First-principles data

We ran r2SCAN on As in Si(001) under H at Δμ = −0.3 eV and found that its γ is 0.628 J m⁻², its clearing chemical potential is -1.06 eV, its avg. surface stress is 0.588 N/m, its chemical-potential margin to the nearest phase boundary is 0.13 eV and its segregation energy (E_segr) is -1.03 eV.